DFT results

Within r2SCAN with spin-orbit coupling in second variation, antiperovskite MgCo3C is found to have a r2SCAN m_orb at the site with the largest local moment of 0.049 μ_B.

MnNi [Pnma] was studied in r2SCAN with spin-orbit coupling in second variation, where its r2SCAN m_orb at the site with the largest local moment equals 0.010 μ_B.

Within r2SCAN with spin-orbit coupling in second variation, FeIBrF [P-4m2] is found to have a r2SCAN m_orb at the site with the largest local moment of 0.061 μ_B.

Ta2MnFe3 [P63/mmc] was studied in r2SCAN with spin-orbit coupling in second variation, where its r2SCAN m_orb at the site with the largest local moment equals -0.014 μ_B.

VReCl6 [P312] was studied in r2SCAN with spin-orbit coupling in second variation, where its r2SCAN m_orb at the site with the largest local moment equals -0.042 μ_B.

Tl3FeF6 [Fm-3m] was studied in r2SCAN with spin-orbit coupling in second variation, where its r2SCAN m_orb at the site with the largest local moment equals 0.011 μ_B.

Within r2SCAN with spin-orbit coupling in second variation, FeAu [P4/mmm] is found to have a r2SCAN m_orb at the site with the largest local moment of 0.028 μ_B.

Within r2SCAN with spin-orbit coupling in second variation, Mn2WF7 [P-1] is found to have a r2SCAN m_orb at the site with the largest local moment of 0.002 μ_B.

LaCo2As2 [I4/mmm] was studied in r2SCAN with spin-orbit coupling in second variation, where its r2SCAN m_orb at the site with the largest local moment equals 0.045 μ_B.

Within r2SCAN with spin-orbit coupling in second variation, Rb2ReBr6 [P-3m1] is found to have a r2SCAN m_orb at the site with the largest local moment of -0.103 μ_B.

Within r2SCAN with spin-orbit coupling in second variation, MAB phase Mn2AlB2 [Cmmm] is found to have a r2SCAN m_orb at the site with the largest local moment of 0.005 μ_B.

Within r2SCAN with spin-orbit coupling in second variation, TaCo3Ir [Cmmm] is found to have a r2SCAN m_orb at the site with the largest local moment of 0.083 μ_B.

Within r2SCAN with spin-orbit coupling in second variation, CaMn2TeCl4 [P-3m1] is found to have a r2SCAN m_orb at the site with the largest local moment of 0.009 μ_B.

Hf2MnFe3 [P63/mmc] was studied in r2SCAN with spin-orbit coupling in second variation, where its r2SCAN m_orb at the site with the largest local moment equals -0.014 μ_B.

Within r2SCAN with spin-orbit coupling in second variation, NiFe2WN4 [I-42m] is found to have a r2SCAN m_orb at the site with the largest local moment of 0.028 μ_B.

Fe5RhN4 [P-4m2] was studied in r2SCAN with spin-orbit coupling in second variation, where its r2SCAN m_orb at the site with the largest local moment equals 0.020 μ_B.

NaRuCl6 [R-3m] was studied in r2SCAN with spin-orbit coupling in second variation, where its r2SCAN m_orb at the site with the largest local moment equals 0.011 μ_B.

CrIBr2 [C2/m] was studied in r2SCAN with spin-orbit coupling in second variation, where its r2SCAN m_orb at the site with the largest local moment equals 0.030 μ_B.

Within r2SCAN with spin-orbit coupling in second variation, L10 CoPt [P4/mmm] is found to have a r2SCAN m_orb at the site with the largest local moment of 0.101 μ_B.

Within r2SCAN with spin-orbit coupling in second variation, LaMnTl [P4/nmm] is found to have a r2SCAN m_orb at the site with the largest local moment of 0.007 μ_B.

RbCrTe2 [R3m] was studied in r2SCAN with spin-orbit coupling in second variation, where its r2SCAN m_orb at the site with the largest local moment equals 0.026 μ_B.

TlVCl3 [P63/mmc] was studied in r2SCAN with spin-orbit coupling in second variation, where its r2SCAN m_orb at the site with the largest local moment equals -0.023 μ_B.

Within r2SCAN with spin-orbit coupling in second variation, ordered MnSb0.25As0.75 [P-6m2] is found to have a r2SCAN m_orb at the site with the largest local moment of 0.021 μ_B.

Rb2MnICl3 [I4mm] was studied in r2SCAN with spin-orbit coupling in second variation, where its r2SCAN m_orb at the site with the largest local moment equals 0.004 μ_B.

MnOsF7 [P3m1] was studied in r2SCAN with spin-orbit coupling in second variation, where its r2SCAN m_orb at the site with the largest local moment equals 0.001 μ_B.

Within r2SCAN with spin-orbit coupling in second variation, YCo2 [P63/mmc] is found to have a r2SCAN m_orb at the site with the largest local moment of 0.087 μ_B.

Within r2SCAN with spin-orbit coupling in second variation, (NH4)2MnCl6 [I4/m] is found to have a r2SCAN m_orb at the site with the largest local moment of 0.000 μ_B.

Within r2SCAN with spin-orbit coupling in second variation, TaCo2RhH [P4/mmm] is found to have a r2SCAN m_orb at the site with the largest local moment of 0.026 μ_B.

MnReF6 [R-3] was studied in r2SCAN with spin-orbit coupling in second variation, where its r2SCAN m_orb at the site with the largest local moment equals 0.005 μ_B.

Within r2SCAN with spin-orbit coupling in second variation, FeNiPdPt [P42/mmc] is found to have a r2SCAN m_orb at the site with the largest local moment of 0.066 μ_B.

Within r2SCAN with spin-orbit coupling in second variation, WFeB [Pnma] is found to have a r2SCAN m_orb at the site with the largest local moment of 0.112 μ_B.

Within r2SCAN with spin-orbit coupling in second variation, Ta2Mn3Ni [P4/mmm] is found to have a r2SCAN m_orb at the site with the largest local moment of -0.010 μ_B.